crystal; symmetry; system; functional; remark; result
Ba-substituted polar orthorhombic ZrO₂ with Ba on 3.12% of cation sites and 1.56% of the O sites vacant to compensate it; -; ε_biax = 0%, (111) film, one Zr₃₁BaO₆₃ SQS, monodomain, axes: 1 long, 3 along P (P = 0 in fluorite); LDA; not checked against measurements; piezoelectric constant d33,f of a clamped film (along its normal) -2.46 pm/V
bare Mo(110) surface; -; "C atom (in C2H5N; bonded to 2 H and N, and to 3 Mo of the surface) of the adsorbed product of the step NMe2* → MeN=CH2* + H* (earlier: NMe2 is adsorbed alone), 0.89 nm⁻² coverage"; r²SCAN+rVV10; the product may have lower forms; "shortest bond length C-H 1.10 Å; longest bond length C-H 1.15 Å; bond length C-N 1.45 Å; shortest bond length C-Mo (to the surface) 2.30 Å; longest bond length C-Mo (to the surface) 2.50 Å; height above the adsorbate-free surface's top heavy atom 1.8 Å"
a free-standing (101) film of 8 cation layers cut from polar orthorhombic (Pca21) ZrO2; -; polar axis c, with 1 × (OH⁻ added on the positive face and H⁺ added on the negative face) per 37 Å² cell; r²SCAN+rVV10; "not checked against measurements; sensitive to the arrangement of H; the k-mesh can miss a band edge"; "electron affinity (from the bulk band edge, polarization's positive face) 1.86 eV; electron affinity (from the bulk band edge, polarization's negative face) 1.80 eV"
non-crystalline Al₂O₃ on the (2̄01) plane of beta-phase Ga₂O₃; -; "O atom (bonded to 2 Al at 1.77 to 1.78 Å and 1 Ga at 1.91 Å; 1.2 Å into the amorphous Al2O3 from the interface) in a stack"; HSE06 ΔSCF; "atoms' shifts narrowly missed their lab check; one small model of the interface; the glass has partly ordered; includes this model's interface dipole"; core-level O 1s binding-energy shift (relative to the mean line inside the β-Ga2O3) 0.48 eV
isolated neutral Rb–Pb atom pair; -; lowest state identified, spin-unrestricted SCF; scalar-relativistic LDA; unlike r2SCAN's; net number of unpaired spins (0.6 Å apart) 3
clean Si(001)-(2×1) surface; -; "reaction AsH3(g) → AsH2* + H* (dissociative adsorption; AsH2 goes to the Si atom and H to the Ge atom) at the two atoms of one dimer (bare Si and bare Ge), 2.36 nm² simulation cell"; RPBE//r²SCAN+rVV10; not checked against measurements; "adsorption energy before reaction (negative if bound) -0.47 eV; reaction energy (from the separated reactants to the product) -1.36 eV"
F in place of one Ni atom 2.0 Å below the ferromagnetic Ni(111) surface; -; -; rev-vdW-DF2; -; "height of F above the clean surface's top atoms -2.47 Å; displacement of F from the lattice site 0.47 Å; distance from F to the nearest Ni 2.15 Å; Bader charge of F -0.70 e; change in the slab's magnetic moment 0.1 μB; largest displacement of a host atom 0.06 Å"
Ru; P63/mmc; F migration by the interstitial mechanism; r2SCAN; "not checked against measurements; reaching this path from the most stable site may cost more"; "migration barrier for diffusion in three dimensions (without zero-point energy) 0.96 eV; migration barrier for diffusion in three dimensions (with zero-point energy) 0.93 eV"
gaseous Nb(SH)3; -; name: tris(sulfanyl)niobium; binary-encounter-Bethe (BEB) theory on Hartree-Fock orbitals with an ωB97M-V threshold; "not checked against measurements; Hartree-Fock's electronic state may differ from DFT's"; "peak total electron-impact ionization cross section 16.6 Å²; electron energy at the peak of the ionization cross section 62 eV"
P21/c HfO₂ with 6.25% of the cations replaced by Mg and 12.5% by Ta; -; fully relaxed, single Hf₂₆Ta₄Mg₂O₆₄ SQS; r2SCAN; not checked against measurements; "shortest edge of the pseudocubic cell 5.088 Å; middle edge of the pseudocubic cell 5.156 Å; longest edge of the pseudocubic cell 5.276 Å"
solid Ni(C12H28NP2Se2)2 (C12H28NP2Se2 has SMILES CC(C)P(=[Se])(N=P([Se-])(C(C)C)C(C)C)C(C)C); -; molecular solid, P1̄, 2 f.u. per primitive cell; rev-vdW-DF2; -; density 1.642 g/cm³
Ti(NH₂)I₄ adsorbed on the N/Ti-terminated TiN(100) surface; -; -; rev-vdW-DF2; -; "net Bader charge on the adsorbate -0.95 e; work function change on adsorption (one adsorbate per 1.07 nm²) 2.16 eV; highest harmonic wavenumber of the adsorbate 3418 cm-1"
CsCl-type OsAl(110) surface with a 0.5 ML homoepitaxial adlayer of randomly occupied lattice sites; -; averaged over 2 configurations, surface cell area 102 Å²; r²SCAN + Boltzmann transport; "this method missed its lab check on pure metals; the bare face reconstructs in this cell"; "diffuseness 1 - p of electron scattering (share of drift momentum lost, 0 if specular) 0.756; added resistivity times thickness per surface of a thick film (averaged over current directions) 8.28 μΩ cm nm; added resistivity times thickness per surface of a thick film (current along [001]) 4.62 μΩ cm nm; added resistivity times thickness per surface of a thick film (current along [1-10]) 11.94 μΩ cm nm"
Si-N bond-breaking reaction in wet etching of silicon nitride by aqueous F⁻ (cluster model SiF₃-NHSiH₃); -; 3 additional explicit water molecules, 1 M etchant, associative mechanism; ωB97M-V/SMD//B3LYP-D4; "this method missed its lab check; the change with temperature is unreliable; ωB97M-V's Si-N barriers are far below those from measured etch rates"; "Gibbs energy barrier at 80 °C (largest rise from the reactants or any minimum reached first) 52.2 kJ/mol; log10 of the Eyring rate per bond in s⁻¹ (80 °C, 1 mol/L of etchant) 5.1"
melt-quenched amorphous InGaZnO₄ (quench rate 3 K/ps); -; "Zn atom (with a share of the trapped electrons; neighbours O at 1.95, 1.95 and 2.04 Å; nearest metal Zn at 2.51 Å; 1.44 Å from the defect) at an O vacancy (charge 0; the missing O was bonded to 1 In, 1 Ga and 2 Zn; nearest metals Zn at 1.4 Å, Zn at 1.7 Å, In at 2.3 Å, Ga at 2.7 Å and Ga at 3.1 Å)"; r²SCAN ΔSCF; "not checked against measurements; a learned potential made the glass; includes a lasting rearrangement of the glass"; core-level Zn 2p binding-energy shift (relative to its element's mean in the defect-free film) -0.24 eV
aqueous cleavage of the In-O bond of [In(OH)3-OSi(OH)3]⁻ (a cluster model of a silicate of In) by HF with H3O⁺; -; 3 additional explicit water molecules, 1 M preassociated etchant, incoming ligand binds to the metal first; r²SCAN-D4/SMD//B3LYP-D4; "this method missed its lab check; the change with temperature is unreliable; the metal has fewer neighbors than in many solids, so may react far more easily than its film; the metal may hold too few waters; ωB97M-V's barriers on metals are below measured ones; forms with a further bridge, which can be much lower, were left out"; log10 of the Eyring rate per bond in s⁻¹ (80 °C, 1 mol/L of preassociated etchant) 7.7
gaseous trimethyl(methylcyclopentadienyl)platinum (Pt(MeCp)Me3); -; C atom (bonded to 3 C and Pt), free gas-phase molecule; PBEsol ΔSCF on r²SCAN+rVV10 geometries; its lab check passed, but lacked some of these elements; "core-level C 1s binding energy (from the vacuum level, calibrated to one measured line) 290.68 eV; core-level C 1s binding-energy shift (relative to C bonded to 4 H in gaseous CH4) -0.16 eV"
silicon; -; substitutional nitrogen, charge state -1, N relaxed off-center; r2SCAN; -; displacement of N from the lattice site 0.79 Å
amorphous In-Ga-Zn-O (In:Ga:Zn = 2:1:1); -; "O atom (neighbours Zn at 1.92 Å (which has 4 O), In at 2.03 Å (6 O), In at 2.13 Å (6 O); 3.4 Å from the defect) at an O vacancy (charge 0; the missing O was bonded to 2 In and 2 Zn; nearest metals In at 1.3 Å, In at 1.8 Å, Zn at 2.3 Å, Zn at 2.7 Å and Ga at 3.5 Å)"; r²SCAN ΔSCF; "not checked against measurements; a learned potential made the glass; includes a lasting rearrangement of the glass"; core-level O 1s binding-energy shift (relative to its element's mean in the defect-free film) -0.72 eV
e + Fe(CO)₂(NO)₂ → CO + Fe(CO)(NO)₂+ + 2e (dissociative ionization, gas phase); -; -; ωB97M-V//ωB97X-D3(BJ); "not checked against measurements; spin-contaminated"; thermochemical threshold energy at 0 K 8.57 eV
first intermediate in the aqueous cleavage of the Si-O bond of Si(OH)-O at a corner of the prism Si6O9, on the edge between its two triangles, whose other corners bear H (a cluster model of SiO2) by HF2⁻; -; "3 further explicit waters, etchant at 1 mol/L, associative path; at this point: adduct"; B3LYP-D4/C-PCM; -; "Si-O distance (bond to the leaving group) 1.677 Å; Si-F distance (new bond) 1.718 Å; angle between the new bond and the bond to the leaving group 90 degrees"
nickel monoaluminide; Pm3̄m, cubic; freestanding [111]-oriented nanowire, 1.07 nm in diameter,, 38 atoms/cell, cell formula Al₁₉Ni₁₉; PBEsol on rescaled r²SCAN geometries; this method missed its lab check on elements' work functions; work function 4.72 eV
e + MoCl(CO)₄ → CO + MoCl(CO)₃+ + 2e (dissociative ionization, gas phase); -; -; B2GP-PLYP-D3(BJ)//ωB97X-D3(BJ); not checked against measurements; thermochemical threshold energy at 0 K 9.60 eV
free-standing puckered SnSe ML with Sn at one Se site; -; -; dielectric-dependent range-separated hybrid r²SCAN; "an unsure charge correction; such values missed their lab check"; "transition level above valence band (+2/0) 0.59 eV; transition level below conduction band (+2/0) 1.60 eV; transition level relative to the vacuum level (+2/0) -4.49 eV"
reaction OH* → H* + O* on Si-terminated tetragonal MoSi2(112) precovered with 14.5 O per nm²; -; periodic surface cell of 1.24 square nanometres; optB88-vdW//rev-vdW-DF2; "the same calculation in rev-vdW-DF2 missed its lab check on clean surfaces' barriers; the layer has a lower arrangement that the search missed; the surface itself rearranges; counts from the reactant's rearranged layer; the top may be too high, as its layer is in a higher form than the reactant's; may include a further rebuilding of the surface"; energy of the transition state less that on the clean surface, both relative to the gas 0.00 eV
Cu₇Cd₄As; Pnnm, orthorhombic; relaxed using the r2SCAN functional, c the shortest axis and b the longest; r2SCAN; -; mean Fermi velocity 6.39 ×10⁵ m/s
amorphous In-Ga-Zn-O (In:Ga:Zn = 4:1:1); -; "O atom (neighbours Ga at 1.94 Å (which has 5 O), Zn at 2.05 Å (4 O), In at 2.21 Å (5 O), In at 2.23 Å (6 O); 2.57 Å from the defect) at an O vacancy (charge +2; the missing O was bonded to 3 In and 1 Zn; nearest metals Zn at 2.1 Å, In at 2.4 Å, In at 2.7 Å, In at 2.8 Å and Ga at 3.2 Å), broadened by 1 eV, energy scale aligned to the experimental peak of ZnO"; r²SCAN with half a core hole; "such values missed their lab check; a learned potential made the glass; includes a lasting rearrangement of the glass"; "onset of the O K-edge absorption (where the cross-section reaches 0.25 Mb) 531.61 eV; centroid of the O K-edge absorption (over 528 to 548 eV) 538.50 eV; peak energy of the O K-edge absorption (1st of 2 peaks) 534.8 eV; peak energy of the O K-edge absorption (2nd of 2 peaks) 539.2 eV"
the gas-phase reaction HfCp2(OtBu)2 → HfCp2(OH)(OtBu) + Me2C=CH2; -; -; PBE0-D3(BJ); not checked against measurements; "activation enthalpy at 298 K (one step) 245.3 kJ/mol; activation entropy at 298 K and 1 bar (one step) -1 J/(mol K)"
reaction IrH(PF₃)₂* → IrH(PF₃)* + PF₃* on Si-terminated IrSi(011) (axes b < a < c); -; -; optB88-vdW//rev-vdW-DF2; this method puts whole depositions too far uphill; reaction energy (each species adsorbed separately) 0.02 eV
GeH₄ adsorbed at the bare (101) facet of anatase-phase TiO₂; -; intact molecule, surface coverage 0.86 nm^-2; ωB97M-V//r²SCAN+rVV10; not checked against measurements; adsorption energy (negative if bound) -0.36 eV
amorphous gallium-zinc oxide (1:1 Ga:Zn); -; "O atom (neighbours Ga at 1.84 Å (which has 4 O), Ga at 1.96 Å (5 O), Zn at 2.02 Å (4 O); 1.92 Å from the defect) at an O vacancy (charge +2; the missing O was bonded to 2 Ga and 1 Zn; nearest metals Ga at 1.9 Å, Ga at 2.0 Å, Zn at 2.2 Å, Zn at 3.1 Å and Ga at 3.2 Å)"; LAK ΔSCF on r²SCAN geometries; "not checked against measurements; a learned potential made the glass; without the cell's charged background, about 0.2 eV higher per unit of positive charge"; core-level O 1s binding-energy shift (relative to its element's mean in the defect-free film) 0.28 eV
amorphous In-Ga-Zn oxide (In:Ga:Zn = 1:2:1); -; Zn atom (bonded to 4 O at 1.93 to 2.06 Å), defect-free, quenched sample 1; r2SCAN; "such values missed their lab check; a learned potential made the glass"; "quadrupole coupling C_Q of ⁶⁷Zn -20.8 MHz; field-gradient asymmetry η 0.39"